* rhombohedral Ca₁₅Sn₁₇O₄₈ (R3, No. 146): B3LYP mass density 5.10 g/cc
* rhombohedral LiRhAl₂ (R3̄m, No. 166): DFT-r2SCAN mass density 5.00 g/cc, formation energy ΔE_cp relative to the most competing phases 65 meV per atom, cohesive energy 4.23 eV atom⁻¹, density of states at the Fermi level 0.28 per eV per atom
* monoclinic CsRbGdLuO₄ (P2/m, No. 10): r2SCAN+rVV10 mass density 7.32 g/cc, formation energy ΔE_cp relative to the most competing phases 19 meV per atom, cohesive energy 5.67 eV atom⁻¹
* monoclinic Rb₅Ce₂GdS₈ (C2/m, No. 12): r2SCAN+rVV10 mass density 3.96 g/cc, formation energy ΔE_cp relative to the most competing phases 15 meV per atom, cohesive energy 4.49 eV atom⁻¹